α-diniobium carbide in Pnma, Ge_C, substituted fraction x = 1/8; AM05; average DOS within approximately ±0.4 eV of the Fermi level 0.543 states/eV per atom
Y2IrNiAl in Imm2, Pd_Ir, dopant: Pd, 25%; HSE12s; average DOS within approximately ±0.4 eV of the Fermi level 0.559 states/eV per atom
Ti3Ni4 in R-3, Cr_Ti, substituted fraction x = 1/12; DFT-r2SCAN; average DOS within approximately ±0.4 eV of the Fermi level 0.759 states/eV per atom; spin polarisation in the vicinity of the Fermi level 0.72 %; total spin moment per cell 3.216 μ_B; maximum spin magnetic moment on a single atom 3.056 μ_B
V3B2 in P4/mbm; rVV10; average DOS within approximately ±0.4 eV of the Fermi level 0.405 states/eV per atom
La4PoTe3 in Pm-3m, Sn_Po, substituted fraction x = 1/4; DFT-r2SCAN; average DOS within approximately ±0.4 eV of the Fermi level 0.670 states/eV per atom
KLi2NiO2 in I4/mmm; DFT-r2SCAN (remark: doubtful: the average over energy may be far from the value at the Fermi level itself, and can even change the other way); average DOS within approximately ±0.4 eV of the Fermi level 0.437 states/eV per atom
Y2AuZn in P4/mmm; DFT-HSE06; average DOS within approximately ±0.4 eV of the Fermi level 0.504 states/eV per atom
Nb3Ir5 in Amm2; optB88-vdW; average DOS within approximately ±0.4 eV of the Fermi level 0.697 states/eV per atom
Sr2Rh4Sn3Bi in P-4m2, Va_Sr⁰, periodic cell with 30 atoms; DFT (LDA); average DOS within approximately ±0.4 eV of the Fermi level 0.599 states/eV per atom
MnCu2Ni in P4/mmm; BEEF-vdW; average DOS within approximately ±0.4 eV of the Fermi level 0.489 states/eV per atom; spin polarisation in the vicinity of the Fermi level -41.41 %; maximum spin magnetic moment on a single atom 3.751 μ_B
ScTiAl6 in P4/mmm, Sc_Al⁰ (next to 8 Al and 4 Ti), periodic cell with 32 atoms; DFT-r2SCAN; average DOS within approximately ±0.4 eV of the Fermi level 0.411 states/eV per atom
Sc2HfGa5 in I4mm; HSEsol; average DOS within approximately ±0.4 eV of the Fermi level 0.344 states/eV per atom
YCu4P2 in P42/mnm, neutral P-on-Cu antisite, 28-atom cell; DFT-HSE06; average DOS within approximately ±0.4 eV of the Fermi level 0.178 states/eV per atom
Sn3Ge7Si2 in Cm, Va_Ge⁰ (site 5 of 7), periodic cell with 36 atoms; MS0; average DOS within approximately ±0.4 eV of the Fermi level 0.179 states/eV per atom
pyrite-type iridium oxide, Ge_O, substituted fraction x = 1/32; DFT-PBEsol; average DOS within approximately ±0.4 eV of the Fermi level 0.595 states/eV per atom
Ru3IrCu2Al6 in P4mm, Va_Ru⁰ (site 1 of 3), periodic cell with 48 atoms; r²SCAN+SOC; average DOS within approximately ±0.4 eV of the Fermi level 0.368 states/eV per atom
SnPt4Se10 in P-3m1, Bi_Sn, substituted fraction x = 1/4; rVV10; average DOS within approximately ±0.4 eV of the Fermi level 0.260 states/eV per atom
Zn12In in C2/m, Va_Zn⁰ (site 3 of 3), periodic cell with 26 atoms; r²SCAN+SOC; average DOS within approximately ±0.4 eV of the Fermi level 0.316 states/eV per atom
SrPt2Zn3 in P6/mmm, Sr_i⁰, periodic cell with 36 atoms; DFT-PBEsol; average DOS within approximately ±0.4 eV of the Fermi level 0.402 states/eV per atom
fct iron platinum, In_Pt, substituted fraction x = 1/16; DFT-r2SCAN; average DOS within approximately ±0.4 eV of the Fermi level 0.584 states/eV per atom; spin polarisation in the vicinity of the Fermi level -56.40 %; maximum spin magnetic moment on a single atom 3.272 μ_B
Ca3Pt4Zn7 in P-1, La_Ca (18-fold site), substituted fraction x = 1/6; DFT-r2SCAN; average DOS within approximately ±0.4 eV of the Fermi level 0.377 states/eV per atom
Y10In3Sn3 in P-62m; DFT (LDA); average DOS within approximately ±0.4 eV of the Fermi level 0.931 states/eV per atom
Ti3Rh4In in C2/m; DFT-HSE06; average DOS within approximately ±0.4 eV of the Fermi level 0.465 states/eV per atom
Ni6Zn2Ge in P-62m; SOGGA; average DOS within approximately ±0.4 eV of the Fermi level 0.914 states/eV per atom
TaSnS2Se2 in P-3m1, Va_Se⁰, periodic cell with 24 atoms; TM; average DOS within approximately ±0.4 eV of the Fermi level 0.257 states/eV per atom
fcc palladium, Re_Pd, dopant: Re, 12.5%; HISS; average DOS within approximately ±0.4 eV of the Fermi level 0.623 states/eV per atom; spin polarisation in the vicinity of the Fermi level 15.31 %; maximum spin magnetic moment on a single atom 2.332 μ_B
Pd3Au4Bi in I4/mmm; DFT-HSE06; average DOS within approximately ±0.4 eV of the Fermi level 0.308 states/eV per atom
RhCo4 in P-6m2, Zn_Co (site 4 of 5), dopant: Zn, 4.17%; DFT-r2SCAN; average DOS within approximately ±0.4 eV of the Fermi level 0.782 states/eV per atom; spin polarisation in the vicinity of the Fermi level -54.52 %; total spin moment per cell 45.68 μ_B; maximum spin magnetic moment on a single atom 2.105 μ_B
Ba8Pd3Cu in R-3m, Va_Pd⁰, periodic cell with 24 atoms; DFT-PBEsol; average DOS within approximately ±0.4 eV of the Fermi level 0.846 states/eV per atom
Y2NiPd7P4 in C2, middle pair; r²SCAN+SOC; average DOS within approximately ±0.4 eV of the Fermi level 0.399 states/eV per atom
SrCa3Ru2Ga2 in Cm; r²SCAN+D3(BJ)-ATM; average DOS within approximately ±0.4 eV of the Fermi level 0.636 states/eV per atom
Pd2Si in P31m, Sc substituting for Pd (4-fold site), 1 in 18; DFT-r2SCAN; average DOS within approximately ±0.4 eV of the Fermi level 0.236 states/eV per atom